compound & space group & system & theory & remark & result \\
\hline
clean 2×1-reconstructed Si(001) surface & - & band of the O-H stretch of OH bonded to Si (one mode per cell) at the reacting site after the step H2O(g) → OH* + H* (at the two atoms of one dimer (bare Si and bare Si)), A$_{cell}$ = 2.4 nm² & DFT-PBEsol & not checked against measurements; the product may have lower forms & infrared intensity (per cell, field normal to the surface) 13 km/mol \\
amorphous-phase InGaZnO$_{4}$ & - & O atom (bonded to 2 In and 1 Ga; 3.38 Å from the defect) at interstitial H (charge -1; as H on metal; nearest metals In at 1.9 Å, In at 1.9 Å, Ga at 2.8 Å, Ga at 2.8 Å and Zn at 3.2 Å) & DFT-r2SCAN & not checked against measurements; a learned potential made the glass; usually not the lowest form at this charge; includes a lasting rearrangement of the glass; without the cell's charged background, about 0.2 eV higher per unit of positive charge; with the core hole its sign may differ & initial-state O 1s binding-energy shift (relative to its element's mean in the defect-free film) 0.25 eV; initial-state O 1s binding-energy shift (relative to the same atom without the defect) -0.17 eV \\
(100) surface of Si$_{0.5}$Ge$_{0.5}$ in the 2×1 reconstruction with one Cl at each end of every dimer & - & etch step (*Ge)SiCl3 → *GeCl + SiCl2(g) (SiCl2 leaving; once the site has reacted with 2 Cl2), at the Si that starts bonded to Cl at 2.07, Cl at 2.07, Cl at 2.08, Cl at 2.69 and Ge at 2.55 Å, whose 2.07 Å bond breaks, whose 2.55 Å bond breaks, 1.22 nm² cell & HSE06-D3(BJ)//r2SCAN+rVV10 & r2SCAN+rVV10 missed its lab check on barriers; includes the strain of a crowded layer; one random arrangement of the alloy & activation barrier 1.17 eV \\
ZrCp(NMe2)3 adsorbed on dried amorphous SiO2, with strained, exposed Si and 1.4 free OH per nm² & - & coverage 0.69 per nm², intact & rev-vdW-DF2//r2SCAN+rVV10 & the same calculation in r2SCAN+rVV10 missed its lab check; partly dissociated, with a bond stretched by over 18%; one small patch, and a learned potential made the glass; the surface is metastable, as it has a lower form; at best metastable, as a reacted form is lower in r2SCAN+rVV10 & adsorption energy (negative if bound) -3.11 eV \\
amorphous In-Ga-Zn oxide (In:Ga:Zn = 1:4:1) & - & O atom (bonded to 2 In and 1 Ga; 2.58 Å from the defect) at an O vacancy holding one H (charge +1; as H on metal; the missing O was bonded to 1 In and 2 Ga; nearest metals Ga at 1.7 Å, Ga at 1.9 Å, In at 2.2 Å, Ga at 3.4 Å and In at 3.4 Å) & HSE06 on r2SCAN geometries & such values missed their lab check; a learned potential made the glass & quadrupole coupling C_Q of ¹⁷O 5.54 MHz \\
PF adsorbed on Si-terminated NiSi2(111) & - & - & rev-vdW-DF2 & - & net Bader charge on the adsorbate -0.48 e; work function change on adsorption (one adsorbate per 1.15 nm²) 0.14 eV; highest harmonic wavenumber of the adsorbate 728 cm-1 \\
the reaction SiCl3N(CH3)2* → N(CH3)2* + SiCl3* on Si-terminated CoSi2(111) & - & - & harmonic transition-state theory on RPBE//rev-vdW-DF2 & only an estimate, as no saddle converged & log10 of the backward rate constant in s⁻¹ (300 °C, per site at unit coverages) -5.2; log10 of the reaction probability per collision from the gas (300 °C) -24.5 \\
S vacancy near the interface of amorphous SiO$_{2}$ on one-layer MoS$_{2}$ & - & 1.5 Å into the monolayer MoS2 from interface 1, total charge +1, reaction: H in the S vacancy → the vacancy + H on a nearby anion & HSE06+D3(BJ) + transition-state theory with a kT/h prefactor & one path at one site in one model; may include a change elsewhere in the stack; not checked against measurements & log10 of the zero-point-corrected forward rate per second (at 125 °C) -8.8; log10 of the zero-point-corrected forward rate per second (at 400 °C) 0.3; log10 of the zero-point-corrected reverse rate per second (at 125 °C) -1.9; log10 of the zero-point-corrected reverse rate per second (at 400 °C) 4.4 \\
B2 InY & - & structure optimized with r2SCAN & r2SCAN with spin–orbit coupling & - & ballistic conductance per area (across the (001) plane) 0.323 ×10¹⁵ S/m²; ballistic conductance per area (across the (110) plane) 0.336 ×10¹⁵ S/m²; ballistic conductance per area (across the (111) plane) 0.333 ×10¹⁵ S/m² \\
isolated neutral He–Rh diatomic system & - & putative electronic ground state & scalar-relativistic r2SCAN & - & energy of the next electron configuration found above the lowest (1 Å apart) 0.01 eV; energy of the next electron configuration found above the lowest (1.1 Å apart) 0.08 eV; energy of the next electron configuration found above the lowest (1.2 Å apart) 0.15 eV; energy of the next electron configuration found above the lowest (1.3 Å apart) 0.19 eV; energy of the next electron configuration found above the lowest (1.4 Å apart) 0.22 eV; energy of the next electron configuration found above the lowest (1.5 Å apart) 0.23 eV \\
amorphous In2O3 & - & H atom (of a hydroxyl; nearest O at 0.970 and 2.29 Å; its O has In at 2.23 Å (which has 6 O), In at 2.32 Å (6 O), In at 2.33 Å (6 O)) at interstitial H (charge +1; as a hydroxyl; nearest metals In at 2.5 Å, In at 2.6 Å, In at 2.7 Å, In at 2.8 Å and In at 3.0 Å) & LAK on r2SCAN geometries & such values missed their lab check, which had only other elements; a learned potential made the glass & quadrupole coupling C_Q of ²H 0.290 MHz; field-gradient asymmetry η 0.03 \\
In at the Cu(111)/β-Si$_{3}$N$_{4}$(0001) coincidence interface & - & 1 solute per 0.50 nm², 9:1 surface unit cell match, twist angle 0°, Si$_{3}$N$_{4}$ strain -0.3% and -0.3% & DFT-r2SCAN & not checked against measurements; an idealized interface, with no sites tried inside the Si3N4; the conductor would break within itself first; the fracture surfaces are metastable & free-surface segregation energy from a substitutional site in bulk Cu (negative if bound) (solute on the Cu fracture surface) -1.39 eV \\
amorphous SiO2 with one OH group to six Si (modelled as Si36O75H6) & - & reaction Si-O + NH3 → Si-NH2 + H-O of one molecule with one Si-O bond, lowest found in a search over such bonds & r2SCAN+rVV10 & barely checked against measurements; the glass is a bond-switching model; probably about 0.2 eV too low, to judge by coupled cluster on molecules & transition-state energy (relative to the free gas and the empty glass) 0.24 eV \\
amorphous Al2O3 with 7.2 OH per nm² & - & reaction [C5H7O2]* + WCl5 → Cl* + [C5H7O2]WCl4* at a full inhibitor layer of acetylacetone (enol) (bound by Hacac + OH* → C5H7O2* + H2O; 3.6 per nm²), less one molecule per cell,, 1.11 nm² cell, gas at 10 Pa & transition-state theory on r2SCAN+rVV10 & not checked against measurements; a surface atom is drawn up, over an unknown barrier; from a constrained structure, not a true saddle; one patch of a glass that a learned potential made; the slab has a lower form; with estimated vibrations & log10 of the prefactor of the reaction from the adsorbed state in s⁻¹ (400 °C) 13.2; log10 of the rate constant of the reaction from the adsorbed state in s⁻¹ (400 °C) 9.8 \\
amorphous HfO2 with 6.7 OH per nm² & - & reaction O-H* + Hf(NMe2)4 → O-Hf(NMe2)3* + HNMe2 (Hf(NMe2)4 = tetrakis(dimethylamido)hafnium) at a full inhibitor layer of trichloro(propyl)silane (bound by Si(nPr)Cl3 + H* → SiC3H7Cl2* + HCl; 2.5 per nm²), 1.19 nm² cell, gas at 10 Pa & transition-state theory on optB88-vdW//r2SCAN+rVV10 & not checked against measurements; a higher saddle may lie on the way; a surface atom is drawn up, over an unknown barrier; an unconfirmed saddle; one patch of a glass that a learned potential made; other bonds change too; the separated products may be too high; with estimated vibrations & log10 of the net rate per site in s⁻¹, ignoring competing reactions (150 °C) -16.2; log10 of the net rate per site in s⁻¹, ignoring competing reactions (250 °C) -14.4; log10 of the net rate per site in s⁻¹, ignoring competing reactions (350 °C) -13.1 \\
bimolecular oxidative-addition reaction between RhCl(CO)$_{2}$(g) and CH$_{3}$CH$_{2}$I(g) producing Rh(C$_{2}$H$_{5}$)ClI(CO)$_{2}$(g) & - & - & transition-state theory with Eckart tunneling on PBE0-D3(BJ)//ωB97X-D3(BJ) & the same calculation in ωB97M-V missed its lab check on rates; may be far slower at low pressure; backside and radical paths weren't searched & log10 of the rate constant in cm³ molecule⁻¹ s⁻¹ (100 °C, high-pressure limit) -16.4; log10 of the rate constant in cm³ molecule⁻¹ s⁻¹ (200 °C, high-pressure limit) -16.2; log10 of the rate constant in cm³ molecule⁻¹ s⁻¹ (300 °C, high-pressure limit) -16.0; log10 of the rate constant in cm³ molecule⁻¹ s⁻¹ (400 °C, high-pressure limit) -15.8 \\
clean Ge(001)-2×1, strained by −1.5% in its plane & - & reaction PH3(g) → PH2* + H* (dissociative adsorption) at the two atoms of one dimer (bare Ge and bare Ge), 2.48 nm² cell & RPBE//r2SCAN+rVV10 & r2SCAN+rVV10 missed its lab check on barriers & activation barrier (from the adsorbed state) 0.91 eV; transition-state energy (relative to the separated reactants) 0.52 eV; reverse barrier 1.31 eV \\
a free-standing (110) film of 6 cation layers cut from tetragonal (P42/nmc) Hf0.5Zr0.5O2 & - & indexed on a 3.6 × 3.6 × 5.2 Å cell, Hf and Zr in alternate planes, with 1 NH3 taken up on each face per 26 Å² cell & r2SCAN on r2SCAN+rVV10 geometries & not checked against measurements & energy of the crystal that it was cut from relative to the bulk monoclinic (P21/c) phase 114.1 meV per cation \\
the gas-phase dissociative ionization e⁻ + InCl(NMe2) → In(NMe2) + Cl⁺ + 2 e⁻ & - & - & ωB97M-V//ωB97X-D3(BJ) & not checked against measurements & thermochemical threshold energy at 0 K 15.45 eV \\
an SnS-type monolayer of SnTe & - & at +4% strain along the zigzag axis with the other axis held, uniform polarization reversal at fixed lattice, s is the path length over all atoms & r2SCAN+rVV10 & not checked against measurements & polar displacement of the metals along the armchair axis at s = 0.07 Å 0.26 Å; polar displacement of the metals along the armchair axis at s = 0.13 Å 0.23 Å; polar displacement of the metals along the armchair axis at s = 0.23 Å 0.16 Å; polar displacement of the metals along the armchair axis at s = 0.33 Å 0.09 Å; polar displacement of the metals along the armchair axis at s = 0.43 Å 0.00 Å \\
splitting of MoO(OH)I$_{2}$* into co-products MoOI$_{2}$* and OH* on the (111) face of molybdenum & - & - & harmonic transition-state theory on rev-vdW-DF2 & this method missed its lab check on barriers; a bond is so stretched that an adsorbate may be little more than its pieces; the barrier may be far too high, as the path may not begin at the reactant's lowest pose; only an estimate, as no saddle converged & log10 of the backward rate constant in s⁻¹ (300 °C, per site at unit coverages) 4.7 \\
Al substituting for Cu at the (101)[010] symmetric tilt grain boundary in θ-CuAl2 & - & 4.34 solute atoms per nm² & r2SCAN + Landauer transport & this method missed its lab check on pure metals' clean boundaries; a lower structure of the clean boundary exists; the solute hardly binds there; the solute's site lies off the boundary plane; the solute changed the boundary's structure; may not be converged & specific resistance added to the clean boundary's 0.182 fΩ m²; specific resistance 0.850 fΩ m²; mean electron reflection probability 45.4 %; Landauer conductance per area 0.5335 ×10¹⁵ S/m² \\
Ru(0001) with a quarter monolayer of atomic oxygen adsorbed at hcp hollows in a (2×2) arrangement & - & Cl atom (bonded to Si) of intact adsorbed SiMe2Cl2, adsorbed at an areal density of 0.99/nm² & r2SCAN on r2SCAN+rVV10 geometries & at best metastable, as a reacted form is lower; the hole is probably overscreened in this small cell; a charge-transfer final state, so the main line may lie higher & Bader charge of Cl (with the core hole, counting its charge) -0.07 e; adsorbate's gain of Bader electrons with the core hole (which overstates the charge transfer) 0.43 \\
iridium & Fm-3m & freestanding 0.68-nm-thick (110)-oriented thin film, slab of 5 atomic layers, ordered F adlayer (9.5 atoms/nm²) on the top surface, 300 K, transport along [1-10] & PBEsol + non-self-consistent spin-orbit coupling on rescaled r2SCAN geometries & not checked against measurements; functionals differ widely on its moments & ballistic conductance per width (Fermi level shifted by -0.2 eV) 10.8 G₀/nm; ballistic conductance per width (Fermi level shifted by -0.1 eV) 10.6 G₀/nm; ballistic conductance per width (Fermi level shifted by +0.1 eV) 11.6 G₀/nm; ballistic conductance per width (Fermi level shifted by +0.2 eV) 10.6 G₀/nm \\